Calculated properties

Within PBEsol, GdYSb$_2$ (R-3m) (at the lattice parameters of GdYAs$_2$) is found to have a magnetic moment per atom of 1.7 Bohr magnetons per atom.
Within HSE06, Gd$_4$PtHg$_2$Ga (Pmmm) (-2.25% uniaxial deformation along [010]) is found to have a magnetic moment per atom of 3.7 Bohr magnetons per atom.
MnPd$_2$Ga (I4/mmm) was studied in r2SCAN, where its magnetic moment per atom equals 1.1 Bohr magnetons per atom.
PdRu$_6$Sn$_4$ (P3m1) was studied in PBEsol, where its magnetic moment per atom equals 0.1 Bohr magnetons per atom.